Calculated properties

monoclinic GeSSe (space group C2, No. 5)
functional: HSE03
theoretical band gap: 2.15 eV

Ti3SiS8 (space group R-3m)
functional: DFT-LDA
density ρ: 3.328 g/cc
⟨dNN⟩: 2.341 angstrom
length of lattice vector a: 6.666 angstrom
lattice constant c: 16.66 angstrom
mean distance d_avg of the 6 nearest atoms from the Ti site: 2.391 angstrom